crystal, symmetry, case, theory, remark, γ_surf [J m-2]
(010)-oriented TaRhP surface, "Pnma, No. 62", 3.7 Å thick film, r²SCAN, -, 2.13
(010)-oriented Ag2Al surface, "P2_1/m, No. 11", 7.5 Å thick film, HSE, doubtful: it includes the strain energy of another functional's geometry, 0.97
(001)-oriented CrBr2 surface, "P4_2/mnm, No. 136", 3.7 Å thick film, vdW-DF2, doubtful: it includes the strain energy of another functional's geometry, 0.23
(10-10)-oriented Hf2GaN surface, "P6_3/mmc, No. 194", 5.5 Å thick film, rev-vdW-DF2, doubtful: it includes the strain energy of another functional's geometry, 2.30
La3CoAl3Si2, P-62m, "(10-10) surface, 18.4 Å film", SCAN+rVV10, doubtful: it includes the strain energy of another functional's geometry, 1.19
(110)-oriented AuNiSb surface, "F-43m, No. 216", 4.2 Å thick film, GGA-PBEsol, -, 1.06
(100)-oriented LaPdAgSn2 surface, "P4/nmm, No. 129", 6.8 Å thick film, rMS-RPBEl, doubtful: it includes the strain energy of another functional's geometry, 0.98
(10-10)-oriented Y6GaSn2 surface, "P-62m, No. 189", 21.3 Å thick film, r2SCAN+SOC, doubtful: it includes the strain energy of another functional's geometry, 1.04
Cu2NiO3, Pmmn, "(010) surface, 14.0 Å film", GGA-PBEsol, not the ground state, 1.03
Ca3Al2O6, I4/mmm, "(101) surface, 3.6 Å film", r²SCAN, -, 1.08
K2TiF5, Immm, "(100) surface, 9.9 Å film", HSE, -, 0.45
(100)-oriented Ti2Te3 surface, "C2/m, No. 12", 18.0 Å thick film, HSE, doubtful: it includes the strain energy of another functional's geometry, 0.05
(001)-oriented MgZrRh surface, "Pnma, No. 62", 16.3 Å thick film, HSE, doubtful: it includes the strain energy of another functional's geometry, 1.91
(010)-oriented HfNbCoSi2 surface, "C2/m, No. 12", 3.8 Å thick film, r2SCAN+rVV10, doubtful: it includes the strain energy of another functional's geometry, 2.80
(100)-oriented RhPt2B surface, "Pmmn, No. 59", 4.2 Å thick film, SG4, doubtful: it includes the strain energy of another functional's geometry, 2.57
(100)-oriented Ti2Ga5 surface, "P4/mbm, No. 127", 4.5 Å thick film, PBEsol+D3(BJ)+SOC, doubtful: it includes the strain energy of another functional's geometry, 2.25
(001)-oriented K2MgGeSe4 surface, "I-42m, No. 121", 10.0 Å thick film, SCAN, doubtful: it includes the strain energy of another functional's geometry, 0.82
(11-20)-oriented Nb4B2SnS surface, "P-6m2, No. 187", 8.2 Å thick film, r2SCAN+SOC, doubtful: it includes the strain energy of another functional's geometry, 2.50
(001)-oriented MgLa2 surface, "Cmcm, No. 63", 14.3 Å thick film, vdW-DF, doubtful: it includes the strain energy of another functional's geometry, 0.84
(100)-oriented Y2VAsO8 surface, "I-4m2, No. 119", 10.6 Å thick film, vdW-DF-cx, doubtful: it includes the strain energy of another functional's geometry, 0.74
(010)-oriented CsAsH surface, "C2/m, No. 12", 5.6 Å thick film, DFT-LDA, doubtful: it includes the strain energy of another functional's geometry, 0.36
(100)-oriented Li5CuO4 surface, "P-1, No. 2", 9.9 Å thick film, HSE, -, 0.58
(001)-oriented Co2Ni3 surface, "I4/mmm, No. 139", 17.5 Å thick film, r2SCAN+rVV10, doubtful: it includes the strain energy of another functional's geometry, 2.88
(001)-oriented RbAgS3 surface, "C2/c, No. 15", 7.0 Å thick film, PET-OMat-S (machine-learned potential), -, 0.06